DFT results

We ran harmonic transition-state theory on RPBE//rev-vdW-DF2 on the reaction SiH3Cl* → SiH2Cl* + H* on Ni/Si-terminated NiSi(111) precovered with 1.9 Me-amd per nm² (1.54 nm² cell, Me-amd: N,N'-dimethylacetamidinate) (remark: the layer rearranges into a higher form than its reference, and a lower one may exist; the search may have missed a lower arrangement of the layer; the barrier may be too low, as DFT didn't follow the whole path; getting through the layer probably has a higher barrier) and found that its log10 of the backward rate constant in s⁻¹ (300 °C, per site at unit coverages) is 0.3 and its log10 of the reaction probability per collision from the gas (300 °C, if the layer doesn't block it) is -4.4.
When CH3F(a) → CH3(a) + F(a) on the Si-terminated (110) face of Mo5Si3 is calculated with harmonic transition-state theory on RPBE//rev-vdW-DF2 (remark: a structure isn't fully relaxed), the log10 of the backward rate constant in s⁻¹ (300 °C, per site at unit coverages) is -7.8 and the log10 of the reaction probability per collision from the gas (300 °C) is -10.1.
When the reaction MoO2(NH2)Br2* → MoO2(HBr)(NH)Br* on Mo/N-terminated β-Mo2N(001) is calculated with harmonic transition-state theory on r²SCAN+rVV10//rev-vdW-DF2 (remark: the same calculation in rev-vdW-DF2 missed its lab check on barriers), the log10 of the backward rate constant in s⁻¹ (300 °C) is 11.9.
When the reaction Pt(MeCp)(CH3)3* + O* → Pt(cyclo[C(CH2)CHCHCHCH])(CH3)3* + OH* on Pt(111) is calculated with harmonic transition-state theory on RPBE//rev-vdW-DF2 (remark: an adsorbate's ring lies on the surface, and has nearly left its metal), the log10 of the backward rate constant in s⁻¹ (300 °C, per site at unit coverages) is 6.0.